Relaxed structures from a DFT study of the aqueous oxidation of the Si-Si bond of Si(SiH3)(OH)2-SiH3 (a cluster model of silicon) by Cl2; 3 further explicit waters, one-step oxidation

They can include metastable forms and fragments. Learned potentials proposed many of the starting structures.

The reactants' complex (2 Cl, 14 H, 5 O and 3 Si atoms, singlet), relaxed in B3LYP-D4 in a continuum of water:
24
pbc="F F F"
O -1.802 -0.639 -1.011
Si -0.354 -1.202 -0.453
O 0.919 -0.58 -1.329
Si -0.32 -3.519 -0.847
Si -0.082 -0.637 1.828
Cl 3.113 -1.378 -0.324
Cl 4.88 -2.015 0.534
O -2.682 1.68 -0.008
O 1.406 2.021 -1.231
O -0.393 3.144 0.543
H -2.143 0.232 -0.665
H 1.1 0.406 -1.281
H -0.454 -3.809 -2.301
H 0.949 -4.123 -0.363
H -1.449 -4.173 -0.133
H 0.895 -1.553 2.477
H -1.372 -0.752 2.561
H 0.421 0.754 1.991
H -1.904 2.257 0.177
H -3.222 2.177 -0.642
H 2.299 2.188 -0.892
H -0.479 4.11 0.497
H 0.8 2.457 -0.585
H -0.123 2.957 1.457

The products' complex (2 Cl, 14 H, 5 O and 3 Si atoms, singlet), relaxed in B3LYP-D4 in a continuum of water:
24
pbc="F F F"
O -1.466 -1.501 0.372
Si -1.347 -0.382 -0.79
O 0.254 -0.215 -1.115
Si -2.662 -0.905 -2.648
Si -1.218 -2.058 1.91
Cl -2.029 1.438 0.008
Cl 1.253 1.859 -3.011
O 2.074 0.239 0.726
O 0.897 1.053 2.864
O 3.066 2.217 -0.518
H 1.598 0.557 1.577
H 0.56 0.465 -1.797
H -2.225 -2.206 -3.216
H -4.081 -0.994 -2.22
H -2.51 0.165 -3.664
H -1.715 -1.058 2.882
H -1.966 -3.326 2.049
H 0.23 -2.291 2.119
H 3.996 2.096 -0.769
H 1.361 -0.036 0.07
H 2.538 1.054 0.278
H -0.032 1.285 2.705
H 0.871 0.373 3.556
H 2.554 2.172 -1.369
